| Compound | Space group | Functional | net spin moment [μB/atom] |
|---|---|---|---|
| Li3AlW2O9 | P3c1 | r2SCAN | 0.00 |